crystal  case  theory  remark  average distance from Pb to its nearest neighbors [Å]  length of the shortest bond to lead [Å]  longest Pb nearest-neighbor bond length [Å]  shift of Pb away from its nominal lattice site [Å]  average bond length of the replaced host atom before doping [Å]  average relative lattice constant change expected on relaxing the supercell [%]
In2O3:Pb (Ia-3, [Pb] = 4.8×10²⁰ cm⁻³, 1.56% of In sites)  periodic array of neutral dopants, site beside 6 O, at the undoped r2SCAN lattice, site symmetry 2  r²SCAN  not checked against measurements; another form is close in energy, and other methods may prefer it  2.216  2.162  2.256  0.01  2.189  0.131